First-principles data

formula; symmetry; system; functional; remark; result
DyAgSb₂; P4/nmm; -; r2SCAN; -; "electronic DOS in a window of about ±0.2 eV centered on the Fermi energy 0.892 states/eV per atom; spin polarisation of the electronic states near the Fermi level -65.18 %; largest single-site spin moment (m_max) 4.799 Bohr magnetons"
TaPd₃(001) surface; Pmmn; film thickness 4.8 Å; HSE06; doubtful; electronic DOS in a window of about ±0.2 eV centered on the Fermi energy 0.432 states/eV per atom
IrRh₈(001) surface; I4/mmm; film thickness 7.6 Å; r2SCAN; -; electronic DOS in a window of about ±0.2 eV centered on the Fermi energy 1.850 states/eV per atom
YNi₄Sn₆(001) surface; I-42m; film thickness 9.3 Å; LDA; -; electronic DOS in a window of about ±0.2 eV centered on the Fermi energy 0.609 states/eV per atom
Zr₃As₂; -; slab model of the (001) surface, approximately 10 Å thick, with Ta on the outermost Zr sites; PBEsol; -; electronic DOS in a window of about ±0.2 eV centered on the Fermi energy 0.813 states/eV per atom
TaW₄Mo₅; P4/mmm; -; SG4; doubtful; electronic DOS in a window of about ±0.2 eV centered on the Fermi energy 0.561 states/eV per atom
Nb₅Pd₄As₄; -; slab model of the (110) surface, approximately 7 Å thick, with Au on the outermost Pd sites; optB88-vdW; -; electronic DOS in a window of about ±0.2 eV centered on the Fermi energy 0.673 states/eV per atom
PtSbSe(001) surface; P2₁3; film thickness 6.3 Å; SOGGA; -; electronic DOS in a window of about ±0.2 eV centered on the Fermi energy 0.719 states/eV per atom
Ru₄Ni(001) surface; Immm; film thickness 13.1 Å; HSE06; -; electronic DOS in a window of about ±0.2 eV centered on the Fermi energy 0.704 states/eV per atom
B11 TiAu; -; -; HISS; -; "electronic DOS in a window of about ±0.2 eV centered on the Fermi energy 0.369 states/eV per atom; Fermi-surface average of vF 5.726 10⁵ m/s"
NbW4S10; Cm; sheet, 1 layer; HSE06+D3(BJ); -; electronic DOS in a window of about ±0.2 eV centered on the Fermi energy 0.169 states/eV per atom
MgZrZn₂; -; slab model of the (110) surface, approximately 9 Å thick, with Li on the outermost Mg sites; HISS; -; electronic DOS in a window of about ±0.2 eV centered on the Fermi energy 0.456 states/eV per atom